{"compound": "SiTe", "space_group": "R3m", "system": "carriers: electrons, per-atom: 0.05", "method": "r2SCAN meta-GGA", "superconducting temperature with 0.05 electrons per atom in r2SCAN [K]": 11.2, "superconducting temperature by anisotropic theory with 0.05 electrons per atom in r2SCAN [K]": 11.3, "electron-phonon coupling λ with 0.05 electrons per atom in r2SCAN": 1.13, "logarithmic mean energy of the phonons that couple with 0.05 electrons per atom in r2SCAN [meV]": 11.0}